Computed values

We ran PBEsol on YNi₃AlTl (Imma, #74) and found that its density of states within about 0.4 eV of the Fermi level is 0.808 states/eV per atom and its energy of mixing from YNi3Al2 and YNi3Tl2 in the Cmmm structure is 5.035 meV/atom.